Calculated properties

With DFT (r2SCAN), we obtain for Zr5B6 [Cmmm] a bulk modulus of 188 GPa.

With DFT (r2SCAN), we obtain for Ba24Te15SeO72 [No. 156] a total magnetic moment per atom of 0.00 Bohr magnetons per atom.

With DFT (r2SCAN), we obtain for Zn_i in ScTi2N [No. 65] a binding energy of a single interstitial Zn atom of -1.90 eV, an insertion voltage for a single Zn atom of -0.95 V, an effective volume of one added zinc atom of 17.7 Å³ and a net spin moment change of the simulation cell after inserting one zinc atom of 0.00 μB.

With DFT (r2SCAN), we obtain for the (100) surface plane of NbWNi6 [No. 25] (remark: on the WNi3 side of (100), S next to Ni and W, H to Ni) an E_ads(dissociated H2S, adjacent fragments, r2SCAN) of -3.81 eV.

With r2SCAN+D4, we obtain for Nb3Se2 [No. 164] a volume of 20.6 Å3/atom.

With DFT (r2SCAN), we obtain for the (0001) surface plane of CoZnSb2 [No. 164] (treated as non-magnetic) a vacuum work function of 4.11 eV.

With DFT (r2SCAN), we obtain for Sc3CO2 [Immm] a Wulff-averaged surface energy of 1.37 J/m^2, a flatness of the Wulff polyhedron of 1.08, a Wulff shape elongation of 1.01, a Wadell sphericity of the Wulff polyhedron of 0.83 and an E_form (5 nm NP) of -2.416 eV atom⁻¹.

Calculations on delta-strontium metasilicate with r2SCAN+U ΔSCF, scaled to measurement yield an estimated E_abs (Ce³⁺, lowest 4f→5d) of 3.70 eV.

Calculations on Ag2SiSe2S [No. 36] with r2SCAN+rVV10 yield a bulk modulus of 54 GPa.

Calculations on CaZnSi2As4 [No. 82] with DFT (r2SCAN) yield a density ρ of 3.99 g cm⁻³, an E_hull (compound itself excluded from the hull) of 165 meV/atom and a cohesive energy (E_coh) of 3.40 eV atom⁻¹.

With DFT (r2SCAN), we obtain for Y36VW5O72 [No. 2] (remark: the magnetic order is undecided) a total magnetic moment per atom of 0.01 Bohr magnetons per atom.

Calculations on BaAg3Ga2 [No. 63] with DFT (r2SCAN) yield a volume of 22.3 Å3/atom.

Calculations on the (201) surface plane of Ac2Ir [No. 62] with DFT (r2SCAN) yield a γ_surf of 0.65 J/m^2.

Calculations on CaRh3B2 [No. 191] with DFT (r2SCAN) yield a total magnetic moment per atom of 0.00 Bohr magnetons per atom.

With DFT (r2SCAN), we obtain for WC-type hafnium monosulfide an E_f of -1.69 eV atom⁻¹.

With DFT (r2SCAN), we obtain for Cu3BSe4 [No. 121] a bulk modulus of 85 GPa.